Simulation summary

When Zn3NiTe5 [Pm] (no spin) is calculated with r2SCAN+rVV10, the E_f is -0.37 eV atom⁻¹.
We ran r²SCAN on monoclinic MoZr3N5 [No. 12] and found that its E_f is -1.48 eV atom⁻¹.
We ran r²SCAN on cubic GaTaFe2 [No. 225] and found that its E_f is -0.15 eV atom⁻¹.
When monoclinic TiGa2S5 [No. 11] is calculated with r2SCAN+rVV10, the calculated density is 3.49 g/cm3, the energy relative to competing phases is 22 meV/atom, the cohesive energy per atom is 4.35 eV atom⁻¹ and the DOS at the Fermi level is 0.05 per eV per atom.
We ran r²SCAN on cubic SnTl2Cl6 [No. 225] and found that its net magnetic moment μ is 0.00 μB/atom.
When tetragonal GeNb2O7 [No. 140] is calculated with r2SCAN+rVV10, the calculated density is 4.73 g/cm3, the energy relative to competing phases is 217 meV/atom and the cohesive energy per atom is 6.16 eV atom⁻¹.
We ran r2SCAN+rVV10 on monoclinic BiY2O5 [No. 4] and found that its mean atomic volume is 14.4 Å^3/atom.
When MoMn3C2 [P-3m1] is calculated with r²SCAN, the calculated density is 6.96 g/cm3, the energy relative to competing phases is 34 meV/atom, the cohesive energy per atom is 5.16 eV atom⁻¹ and the DOS at the Fermi level is 0.52 per eV per atom.